First-principles data

| Crystal | Case | Functional | Remark | Energy relative to rutile [meV per formula unit] |
|---|---|---|---|---|
| anatase-phase TiO2 in which 1 Y and 1 Ta replace Ti atoms in a cell of 16 formula units | lowest arrangement found, stress-free | r²SCAN+rVV10 | this method missed its lab check; the rutile cell can't hold a distortion that may lower it; these methods wrongly put other TiO2 phases below rutile | 9.7 |
| brookite TiO2 with 4 Hf for Ti in 8 formula units | one quasi-random cell, stress-free | PBEsol | the same calculation in r2SCAN+rVV10 missed its lab check; these methods wrongly put other TiO2 phases below rutile; the brookite cell's phonons weren't tested | -45.3 |
| α-PbO2-type TiO2 co-doped with 1 Bi on Ti sites and 1 F on O sites in 8 formula units | lowest arrangement found, stress-free | LDA | the same calculation in r2SCAN+rVV10 missed its lab check; the α-PbO2-type cell is partly reconstructed; these methods wrongly put other TiO2 phases below rutile; the α-PbO2-type cell's phonons weren't tested | -40.8 |
| Pb-substituted anatase TiO2 with 1 Pb on the Ti sublattice and 1 vacancy on the O sublattice per 12 f.u. | lowest arrangement found, stress-free | LDA | the same calculation in r2SCAN+rVV10 missed its lab check; the rutile cell is partly reconstructed; the rutile cell can't hold a distortion that may lower it; the anatase cell is partly reconstructed; these methods wrongly put other TiO2 phases below rutile | -72.7 |